Computed values

With GW (G0W0@PBE), we obtain for BC2P (Pmm2) a theoretical direct band gap of 1.685 eV. With DFT-PBE, we obtain for Li2ZnTiH8 (P-1) a theoretical direct band gap of 1.286 eV. Calculations on PbZrO2Se (P4/mmm) (under 20 GPa pressure) with DFT-PBE (remark: doubtful: the cells may differ in a second way, such as a distortion that only some of them made, so their differences needn't come from the stated change) yield a theoretical direct band gap of 0.865 eV. Calculations on W4SeTe7 (P3m1) (+1% biaxial strain in the (0001) plane) with DFT-PBE yield a theoretical direct band gap of 0.565 eV.